According to r2SCAN+rVV10, RbScCl3 [P63/mmc] (remark: the magnetic order is undecided) has a magnetic moment per atom of 0.04 μB per atom.
At the r2SCAN+rVV10 level, Nb1 Se4 Zr1 [P2/m] shows a magnetic moment per atom of 0.00 μB per atom.
According to HSE, Be1 Cu2 S4 Si1 [I-4] has a magnetic moment per atom of 0.00 μB per atom.
According to r2SCAN+rVV10, SrGe7N10 [Pc] has a magnetic moment per atom of 0.00 μB per atom.
At the r2SCAN+rVV10 level, C2 K2 O6 Sr1 [R-3m] shows a magnetic moment per atom of 0.00 μB per atom.
According to r2SCAN+rVV10, CZTS [I-42m] has a magnetic moment per atom of 0.00 μB per atom.
According to DFT-LDA, Al1 Ca2 Pd2 [C2/c] has a magnetic moment per atom of 0.00 μB per atom.
According to r²SCAN, O6 Pr1 Sb1 Ti1 [P312] (remark: 4f moments left out) has a magnetic moment per atom of 0.00 μB per atom.
At the r²SCAN level, Al3 N1 O3 [R-3m] shows a magnetic moment per atom of 0.00 μB per atom.
According to r²SCAN, Ti3HSiO [Cmcm] has a magnetic moment per atom of 0.00 μB per atom.
According to r²SCAN, Hf3 N2 Sn1 [P6_3/mmc] has a magnetic moment per atom of 0.00 μB per atom.
According to r²SCAN, Cd1 Cr4 Mn1 S8 [F-43m] has a magnetic moment per atom of 0.50 μB per atom.
According to HSE, Ca1 Cr2 Fe1 Mg28 O32 [Fmmm] has a magnetic moment per atom of 0.06 μB per atom.
According to r2SCANh, Ba7 Cu16 O16 Yb1 [I-42m] has a magnetic moment per atom of 0.00 μB per atom.
At the r²SCAN level, La1 O2 Rb1 [R-3m] shows a magnetic moment per atom of 0.00 μB per atom.
According to r²SCAN, Y3TaPt12 [P4/mmm] has a magnetic moment per atom of 0.00 μB per atom.
According to r²SCAN, Ag1 As1 O3 [C2/c] has a magnetic moment per atom of 0.00 μB per atom.
At the r2SCAN+rVV10 level, Hf1 Nb1 O4 [I4_1md] shows a magnetic moment per atom of 0.00 μB per atom.
At the r2SCAN0 level, rock-salt strontium oxide [Fm-3m] shows a magnetic moment per atom of 0.00 μB per atom.
According to PBE0, Al6 Lu17 O36 Tc1 [P1] (remark: the magnetic order is undecided) has a magnetic moment per atom of 0.03 μB per atom.
According to GGA-PBEsol, Ga1 Hf1 [Pnma] has a magnetic moment per atom of 0.00 μB per atom.
According to r2SCAN+rVV10, CaHf3N4 [I4/mmm] has a magnetic moment per atom of 0.00 μB per atom.
According to r2SCANh, Ga16 Mo7 O48 S1 [Fmmm] has a magnetic moment per atom of 0.00 μB per atom.
According to r2SCAN+U+rVV10, CuV(PO4)2 [P21/m] (remark: the magnetic order is undecided) has a magnetic moment per atom of 0.00 μB per atom.